Calculated properties

## ordered GeS0.125Se0.875 (space group Pm)
LAK results
effective mass of electrons: 0.25 m_e

## Sc2Ti2O7 (space group C2/m), +0.75% biaxial strain in the (010) plane
PBE results
effective mass of electrons: 3.11 m_e